Computed values

[r2SCAN+rVV10] bare tungsten(110), reaction [C3H7O]* + HfCl4 → Cl* + [C3H7O]HfCl3 at a full inhibitor layer of isopropanol (bound by iPrOH → C3H7O* + ½ H2; 4.0 per nm²), lateral cell area: 1.48 nm² (remark: an unconfirmed saddle): Bader charge of the reacting W atom at the transition state = -0.04 e, Bader charge of the reacting O atom at the transition state = -1.17 e, Bader charge of the reacting Hf atom at the transition state = 2.37 e, Bader charge of the reacting Cl atom at the transition state = -0.69 e